DFT results

* the gas-phase reaction V(OEt)4 → V(OH)(OEt)3 + C2H4: ωB97M(2)//PBE0-D3(BJ) (remark: not checked against measurements) activation enthalpy at 298 K (one step) 254.9 kJ/mol
* amorphous Si3N4 network, reaction Si-N + H2S → Si-SH + H-N of one molecule with one Si-N bond, for one representative 1.74 Å Si–N bond, attacked Si coordinated by 4 N, leaving N by 3 Si, at 109° and 130° to the breaking bond: r2SCAN+rVV10 (remark: this method missed its lab check on reaction energies; a learned potential made the glass; other bonds change too; the attacked bond doesn't fully break) free energy of reaction (each gas at 1 bar, 25 °C) 3.37 eV, free energy of reaction (each gas at 1 bar, 400 °C) 4.06 eV, free energy of reaction (each gas at 1 bar, 900 °C) 4.95 eV
* aqueous Si-N scission with OH⁻ as the etching species (Si(CH3)2(NH2)-NHSiH3 cluster for SiCN), associative pathway, 3 additional explicit waters, etchant concentration 1 mol/L: LC-ωPBE-D3(BJ)/SMD//B3LYP-D4 (remark: this method missed its lab check) Gibbs energy of the reactant complex relative to the separated reactants (25 °C) 35.7 kJ/mol, Gibbs energy of the first transition state relative to the separated reactants (Si-O forms, 25 °C) 78.4 kJ/mol, Gibbs energy of the intermediate relative to the separated reactants (adduct, 25 °C) 74.0 kJ/mol, Gibbs energy of the second transition state relative to the separated reactants (Si-N breaks and H transfer, 25 °C) 90.2 kJ/mol, Gibbs energy of the product complex relative to the separated reactants (25 °C) -6.4 kJ/mol
* aqueous Si-Si bond oxidation reaction SiH2(OH)-Si(SiH3)3 + H2O2 (cluster model of silicon), stepwise oxidative pathway, 1 M etchant, 3 added explicit waters: ωB97M-V/C-PCM//B3LYP-D4 (remark: this method missed its lab check; the change with temperature is unreliable) log10 of the Eyring rate per bond in s⁻¹ (80 °C, 1 mol/L of etchant) -1.5
* gas-phase reaction AlMe2Cl + H2O → AlMeCl(OH) + CH4: transition-state theory on ωB97M-V//PBE0-D3(BJ) (remark: not checked against measurements; the reactants first form a complex; the barrier from the reactants' complex may be much higher) log10 of the rate per molecule in s⁻¹ under 100 Pa of the co-reactant (200 °C) 3.3, log10 of the rate per molecule in s⁻¹ under 100 Pa of the co-reactant (300 °C) 3.1, log10 of the rate per molecule in s⁻¹ under 100 Pa of the co-reactant (400 °C) 3.1
* the gas-phase ion-pair formation e⁻ + InCl2Br → InClBr⁺ + Cl⁻ + e⁻: r2SCAN-D4//ωB97X-D3(BJ) (remark: not checked against measurements) thermochemical threshold energy at 0 K 8.09 eV
* unsupported 6-cation-layer ZrO2 (100) slab cleaved from the antipolar Pbca phase, 1 O removed from each face of the 27 Å² slab cell with 2 Cl added for each one, indexed using cell edges of 10.1, 5.3 and 5.1 Å: HSE06 on r2SCAN+rVV10 geometries (remark: not checked against measurements; the k-mesh can miss a band edge) ionisation energy (mean of both faces) 8.46 eV, electron affinity (mean of both faces) 4.34 eV, theoretical band gap (counting any surface states) 4.12 eV
* gas-phase ligand exchange Cu(iPr-amd) + BH3 → CuH + BH2N(C(CH3)(NCH(CH3)2))(CH(CH3)2), iPr-amd: N,N'-diisopropylacetamidinate: PW6B95-D3(BJ)//ωB97X-D3(BJ) (remark: not checked against measurements) transition-state enthalpy at 298 K (relative to the separated reactants, singlet path, step 2 of 2) -220.5 kJ/mol
* bare non-crystalline InGaZnO4, Ti atom (in C6H18N3Ti; bonded to 3 N, and to O of the surface) of reacted Ti(NMe2)4 (split into C6H18N3Ti (on O and Zn) and C2H6N (on Ga)), adsorbed at a surface density of 0.86 × 10¹⁴ per cm²: r2SCAN ΔSCF on r2SCAN+rVV10 geometries (remark: not checked against measurements; one small patch, and a learned potential made the glass; other products may be lower; less sure for a transition metal in a compound) initial-state part of the Ti 2p3/2 shift (relative to Ti bonded to 4 N in gaseous Ti(NMe2)4) 2.99 eV
* clean (0001) surface of cobalt, C atom (in C10H9Ru; bonded to H, 2 C and Ru; one of 9 alike) of reacted RuCp2 (split into C10H9Ru (on Co) and H (on Co)), adsorbed at a surface density of 1.19 × 10¹⁴ per cm²: RPBE ΔSCF on r2SCAN+rVV10 geometries (remark: its lab check passed, but had no case like this; other products may be lower; the hole is probably overscreened in this small cell; a charge-transfer final state, so the main line may lie higher) core-level C 1s binding energy (from the Fermi level, calibrated to one measured line) 285.01 eV
* the gas-phase dissociation InMe2(NC4H8)⁻ → InMe(NC4H8)⁻ + CH3, ligand: pyrrolidino: ωB97M-V//ωB97X-D3(BJ) (remark: not checked against measurements) dissociation energy at 0 K 1.46 eV
* wurtzite ZnO with 33.3% Mg on the cation sublattice, fully relaxed, one Zn32Mg16O48 SQS, lowest unconstrained polarization switching pathway found for 48 f.u.: r2SCAN+rVV10 (remark: not checked against measurements; its saddle is one of uniform reversal) switching barrier 51.1 meV per formula unit
* wurtzite GaN with Sc on 41.7% of the cation sites, with the dopants confined to every second basal plane, stress-free, Ga28Sc20N48 cell, lowest unconstrained path found for polarization reversal in 48 formula units: PBEsol (remark: not checked against measurements) switching barrier 69.1 meV per formula unit
* gas-phase reaction ZrCp2(NMe2)2 → ZrCp2H(NMe2) + MeN=CH2: CCSD(T)//PBE0-D3(BJ) (remark: not checked against measurements) reaction enthalpy at 298 K 149.2 kJ/mol
* bare (0001)-oriented α-Al2O3 substrate, reaction H2 → H* + H* (dissociative adsorption), surface cell area 1.37 nm²: r2SCAN+rVV10 Bader charge of the reacting O atom at the transition state -1.58 e, Bader charge of the reacting Al atom at the transition state 2.55 e
* dissociation of adsorbed BCl into adsorbed B and Cl on Ru(0001): harmonic transition-state theory on r2SCAN+rVV10//rev-vdW-DF2 (remark: the same calculation in rev-vdW-DF2 missed its lab check on barriers) log10 of the forward rate constant in s⁻¹ (200 °C) 6.6, log10 of the forward rate constant in s⁻¹ (300 °C) 7.6, log10 of the forward rate constant in s⁻¹ (400 °C) 8.3, log10 of the backward rate constant in s⁻¹ (300 °C, per site at unit coverages) 3.6
* TaBr adsorbed on Al-terminated Al3Ta(110): optB88-vdW//rev-vdW-DF2 (remark: the same calculation in rev-vdW-DF2 missed its lab check) formation energy (against Ta(s), HBr(g) and H2(g)) -0.37 eV
* gaseous SiPhF2, name: difluoro(phenyl)silicon: r2SCAN-D4//ωB97X-D3(BJ) (remark: not checked against measurements) vertical ionization energy 8.29 eV, adiabatic ionization energy 7.15 eV, vertical electron affinity 1.08 eV, adiabatic electron affinity 1.65 eV, anion vertical detachment energy 2.34 eV
* Ge-alloyed polar Pca2₁ Hf0.5Zr0.5O2 with Ge on 6.25% of cation sites, coherently strained (111) film, 0% biaxial, disorder represented by one Hf15Zr15Ge2O64 quasirandom cell, single ferroelectric domain, 1-axis long, 3-axis parallel to the fluorite-referenced polarization: r2SCAN+rVV10 (remark: not checked against measurements) elastic constant C11 314 GPa, elastic constant C22 385 GPa, elastic constant C33 388 GPa, elastic constant C23 133 GPa, elastic constant C13 95 GPa, elastic constant C12 122 GPa
* an isolated pair of neutral K and Bi atoms, lowest electronic state found, relative to the separate atoms: scalar-relativistic LDA (remark: not checked against measurements; lacks spin-orbit coupling, which matters here) interaction energy (1.8 Å apart) 9.287 eV, interaction energy (2 Å apart) 4.152 eV, interaction energy (2.2 Å apart) 1.737 eV, interaction energy (2.4 Å apart) 0.408 eV, interaction energy (2.6 Å apart) -0.468 eV, interaction energy (2.8 Å apart) -1.080 eV
* amorphous In-Ga-Zn oxide (In:Ga:Zn = 1:1:2), H atom (neighbours In at 2.19 Å (which has 5 O); nearest O at 2.55 and 2.68 Å; H at 0.787 Å) at an O vacancy holding two H (charge +1; as H2; the missing O was bonded to 2 In and 2 Zn; nearest metals In at 2.1 Å, Zn at 2.3 Å, In at 2.6 Å, Zn at 3.0 Å and Ga at 3.4 Å): LAK on r2SCAN geometries (remark: a learned potential made the glass; it may ionize in a larger cell; this form is never the stable one in HSE06) net s spin on the atom (in its PAW sphere) -0.006 electrons
* bare W(110), (cyclopentadienyl)trimethoxohafnium adsorbed on a full inhibitor layer of (dimethylamino)trimethylsilane (bound by SiMe3(NMe2) → SiC5H14N* + ½ H2; 2.0 per nm²), less one molecule per cell,, 1.48 nm² cell: transition-state theory on optB88-vdW//r2SCAN+rVV10 (remark: not checked against measurements; with estimated vibrations) Arrhenius activation energy of molecular desorption (250 °C) 3.04 eV, log10 of the rate constant of molecular desorption in s⁻¹ (150 °C) -11.9, log10 of the rate constant of molecular desorption in s⁻¹ (250 °C) -4.9, log10 of the rate constant of molecular desorption in s⁻¹ (350 °C) -0.2
* clean Si(001)-(2×1) under +1.5% biaxial strain, reaction Sb (second layer) + Si (top layer) → Sb (top layer) + Si (second layer) (direct exchange between the top two layers; the two bonded atoms swap places directly, with no adatom or vacancy to help), surface cell area 2.44 nm²: rev-vdW-DF2//r2SCAN+rVV10 (remark: not checked against measurements; a bare dimer is flat rather than buckled in some state; its electronic state is in doubt; on this stretched face a flat dimer may be lower) activation barrier 0.88 eV
* bare C54-phase TiSi2(001), tricarbonyl(trimethylenemethane)ruthenium adsorbed on a full inhibitor layer of butanal (bound by butanal → C4H7O* + H*; 3.8 per nm²), 1.57 nm² surface unit cell: r2SCAN+rVV10 (remark: the inhibitors move aside, over an unknown barrier; the slab has a lower form) shortest distance from the molecule's H to an inhibitor's O 2.26 Å, height of the precursor's Ru above the undisturbed layer's top heavy atom 0.5 Å, net Bader charge of the adsorbed molecule -0.03 e
* H3O⁺-assisted hydrolysis of SiF3–OSiF3 (a cluster mimicking SiO2) at the Si–O bond in water, associative pathway, 3 additional explicit waters, etchant concentration 1 mol/L: PBE0-D3(BJ)/SMD//B3LYP-D4 (remark: this method missed its lab check; the vibrations don't confirm a saddle; probably too high, as the hydronium must stay beside the bond) Gibbs energy of the first transition state relative to the separated reactants (Si-O forms and H transfer, 25 °C) 55.2 kJ/mol
* 4-atom Mo cluster on hydroxylated monoclinic HfO2(-111), with 2.3 terminal OH and 2.3 bridging OH per nm², adsorbed without reacting with the surface: rev-vdW-DF2 (remark: the same calculation in r2SCAN+rVV10 missed its lab check; rests on an intact structure that is metastable against reacting with the surface) energy of the heaped or upright form less the flat-lying form -0.15 eV
* Si(110), with one H on each top Si atom, after adsorbing 9.6 H per nm², reaction 1/2 H2(g) → H(surface), 1.25 nm² cell: r2SCAN+rVV10 (remark: this method missed its lab check on metals; a rebuilt layer, which a real surface needn't reach) mean reaction energy (from zero up to this coverage) 0.09 eV, mean reaction energy (from 6.4 per nm² up to this coverage) 0.16 eV
* Br_ad on TiAl(110) (γ phase, Al-terminated): detailed balance with unit sticking on RPBE//rev-vdW-DF2 (remark: the same calculation in rev-vdW-DF2 missed its lab check on binding energies) log10 of the desorption rate constant in s⁻¹ (200 °C) -14.8, log10 of the desorption rate constant in s⁻¹ (300 °C) -9.8, log10 of the desorption rate constant in s⁻¹ (400 °C) -6.3
* gas-phase dissociative electron attachment e⁻ + InCl2(NMe2) → InCl(NMe2)⁻ + Cl: CCSD(T)//ωB97X-D3(BJ) (remark: not checked against measurements) thermochemical threshold energy at 0 K 1.14 eV
* α-quartz SiO2 [P3221], Au_i center, charge +2, spin 1/2, about C2 symmetry, nucleus: O with 2 Si at 1.64 to 1.66 Å, 2.47 Å from the atom with the most spin, mean of 2 alike: DD-PBE0 on HSE06 geometries (remark: the sign means little, as η is near 1) quadrupole coupling eQVzz/h of ¹⁷O -4.89 MHz
* Se at the Ge site of monolayer GeSe in its puckered, phosphorene-type phase (free-standing): dielectric-dependent range-separated hybrid r2SCAN (remark: a charge is only barely stable) highest stable charge 2 e, lowest stable charge -2 e
* amorphous Hf2Si2O5N2 network, reaction Si-O + H2O → Si-OH + H-O of one molecule with one Si-O bond, one representative bond, r = 1.59 Å, attacked atom Si (neighbors O ×4), leaving atom O (neighbors Si ×1, Hf ×1, bond angle 129°): PBE0-D3(BJ) on r2SCAN+rVV10 geometries (remark: barely checked against measurements; a learned potential made the glass; other bonds change too; probably about 0.2 eV too low, to judge by coupled cluster on molecules; the search is unsure in glasses with a metal; includes the molecule's move from another atom, where it may react more easily; the attacked bond doesn't fully break) activation barrier (from the molecule's lowest state beside the bond) 1.31 eV